MgAt2 [P42/nmc, tetragonal] by r2SCAN+D4+SOC => effective mass of electrons 0.19 m0